1L-PbI₂/1L-MoSi₂N₄
functional: HSE06 with r2SCAN's spin-orbit shift
theoretical lower sheet's gap: 2.40 eV
theoretical upper sheet's gap: 2.54 eV

1L-HfNCl/1L-WS₂
functional: HSE06 with r2SCAN's spin-orbit shift
theoretical lower sheet's gap: 2.04 eV
theoretical upper sheet's gap: 3.37 eV

1L-SrFI/1L-In2Se3-oct
functional: HSE06 with r2SCAN's spin-orbit shift
theoretical lower sheet's gap: 1.50 eV
theoretical upper sheet's gap: 5.42 eV

SnS on WSTe
functional: HSE06 with r2SCAN's spin-orbit shift
theoretical lower sheet's gap: 1.65 eV
theoretical upper sheet's gap: 2.13 eV

BN on ZrSeS
functional: HSE06 with r2SCAN's spin-orbit shift
theoretical lower sheet's gap: 1.38 eV
theoretical upper sheet's gap: 5.65 eV

1L-PtTeS/1L-MoₓW₁₋ₓS₂ (x = 0.75)
functional: HSE06 with r2SCAN's spin-orbit shift
theoretical lower sheet's gap: 2.06 eV
theoretical upper sheet's gap: 1.23 eV

1L-PbO/1L-PtS₂
functional: HSE06 with r2SCAN's spin-orbit shift
theoretical lower sheet's gap: 2.62 eV
theoretical upper sheet's gap: 3.56 eV

1L-MoₓW₁₋ₓTe₂ (x = 0.5)/1L-InSe
functional: HSE06 with r2SCAN's spin-orbit shift
theoretical lower sheet's gap: 2.39 eV
theoretical upper sheet's gap: 1.29 eV